We ran r²SCAN on an O atom (bonded to 1 In, 2 Ga and 1 Zn; 3.41 Å from the defect) at interstitial H (charge -1; as a hydroxyl; nearest metals Zn at 2.5 Å, Zn at 2.5 Å, Ga at 2.7 Å, In at 2.9 Å and Ga at 3.0 Å) in InGaZnO4 with an amorphous structure (remark: not checked against measurements; a learned potential made the glass; it may ionize in a larger cell; metals trap two of the electrons, and in HSE06 such forms are almost never as stable as charge +1; without the cell's charged background, about 0.2 eV higher per unit of positive charge; with the core hole its sign may differ) and found that its initial-state O 1s binding-energy shift (relative to its element's mean in the defect-free film) is 0.36 eV and its initial-state O 1s binding-energy shift (relative to the same atom without the defect) is 0.00 eV. We ran r²SCAN on an O atom (bonded to 3 In; 3.77 Å from the defect) at interstitial H (charge +1; as a hydroxyl; nearest metals In at 2.7 Å, In at 2.7 Å, In at 2.8 Å, In at 3.2 Å and Ga at 3.4 Å) in amorphous phase of In-Ga-Zn-O with 2:1:1 cation stoichiometry (remark: not checked against measurements; a learned potential made the glass; without the cell's charged background, about 0.2 eV higher per unit of positive charge; with the core hole its sign may differ) and found that its initial-state O 1s binding-energy shift (relative to its element's mean in the defect-free film) is 0.03 eV and its initial-state O 1s binding-energy shift (relative to the same atom without the defect) is 0.09 eV. When an O atom (neighbours Ga at 1.87 Å (which has 4 O), In at 2.13 Å (4 O), In at 2.28 Å (6 O), In at 2.40 Å (6 O); H at 2.15 Å; 2.15 Å from the defect) at an O vacancy holding one H (charge -1; as H on metal; the missing O was bonded to 2 In and 2 Ga; nearest metals In at 1.5 Å, Zn at 1.7 Å, In at 2.3 Å, Ga at 2.8 Å and Ga at 3.7 Å) in amorphous phase of In-Ga-Zn-O with 4:2:3 cation stoichiometry is calculated with r²SCAN (remark: not checked against measurements; a learned potential made the glass; metals trap two of the electrons, and in HSE06 such forms are almost never as stable as charge +1; without the cell's charged background, about 0.2 eV higher per unit of positive charge; with the core hole its sign may differ), the initial-state O 1s binding-energy shift (relative to its element's mean in the defect-free film) is -0.04 eV and the initial-state O 1s binding-energy shift (relative to the same atom without the defect) is -0.41 eV. We ran r²SCAN on an O atom (bonded to 1 In and 2 Zn; 2.87 Å from the defect) at an O vacancy (charge 0; the missing O was bonded to 2 In and 2 Zn; nearest metals Zn at 1.7 Å, In at 1.8 Å, In at 2.5 Å, Zn at 2.6 Å and Zn at 3.5 Å) in amorphous phase of In-Ga-Zn-O with 1:1:2 cation stoichiometry (remark: not checked against measurements; a learned potential made the glass; with the core hole its sign may differ) and found that its initial-state O 1s binding-energy shift (relative to its element's mean in the defect-free film) is -0.21 eV and its initial-state O 1s binding-energy shift (relative to the same atom without the defect) is 0.00 eV. We ran r²SCAN on an O atom (bonded to 1 Ga and 3 Zn; 2.85 Å from the defect) at an O vacancy holding two H (charge 0; as two H on metals; the missing O was bonded to 2 Ga and 2 Zn; nearest metals Zn at 1.8 Å, Ga at 2.0 Å, Ga at 2.1 Å, Zn at 2.3 Å and Ga at 3.3 Å) in amorphous gallium zinc oxide with an atomic Ga:Zn ratio of 5:1 (remark: not checked against measurements; a learned potential made the glass; with the core hole its sign may differ) and found that its initial-state O 1s binding-energy shift (relative to its element's mean in the defect-free film) is -0.34 eV and its initial-state O 1s binding-energy shift (relative to the same atom without the defect) is 0.11 eV. When an O atom (neighbours Ga at 1.83 Å (which has 4 O), Ga at 1.85 Å (4 O), Ga at 2.10 Å (5 O); 3.38 Å from the defect) at an O vacancy holding one H (charge +1; as H on metal; the missing O was bonded to 3 Ga; nearest metals Ga at 1.8 Å, Ga at 1.9 Å, Ga at 2.4 Å, Ga at 3.3 Å and Ga at 3.6 Å) in amorphous Ga2O3 is calculated with r²SCAN (remark: not checked against measurements; a learned potential made the glass; without the cell's charged background, about 0.2 eV higher per unit of positive charge; with the core hole its sign may differ), the initial-state O 1s binding-energy shift (relative to its element's mean in the defect-free film) is 0.29 eV and the initial-state O 1s binding-energy shift (relative to the same atom without the defect) is 1.01 eV. When an O atom (bonded to 2 In and 1 Zn; 3.15 Å from the defect) at an O vacancy holding one H (charge +1; as H on metal; the missing O was bonded to 1 Ga and 2 Zn; nearest metals Ga at 1.8 Å, Zn at 2.0 Å, Zn at 2.3 Å, Zn at 2.9 Å and Zn at 3.2 Å) in amorphous phase of In-Ga-Zn-O with 5:1:3 cation stoichiometry is calculated with r²SCAN (remark: not checked against measurements; a learned potential made the glass; without the cell's charged background, about 0.2 eV higher per unit of positive charge; with the core hole its sign may differ), the initial-state O 1s binding-energy shift (relative to its element's mean in the defect-free film) is -0.11 eV and the initial-state O 1s binding-energy shift (relative to the same atom without the defect) is 0.18 eV. When an O atom (of a hydroxyl; neighbours Ga at 1.85 Å (which has 4 O), Zn at 1.97 Å (4 O); H at 1.010 Å; 1.01 Å from the defect) at interstitial H (charge -1; as a hydroxyl; nearest metals Zn at 2.4 Å, Ga at 2.4 Å, Zn at 2.4 Å, Zn at 2.7 Å and Zn at 2.7 Å) in amorphous gallium zinc oxide with an atomic Ga:Zn ratio of 1:2 is calculated with r²SCAN (remark: not checked against measurements; a learned potential made the glass; metals trap two of the electrons, and in HSE06 such forms are almost never as stable as charge +1; without the cell's charged background, about 0.2 eV higher per unit of positive charge; with the core hole its sign may differ), the initial-state O 1s binding-energy shift (relative to its element's mean in the defect-free film) is 0.18 eV and the initial-state O 1s binding-energy shift (relative to the same atom without the defect) is 0.50 eV.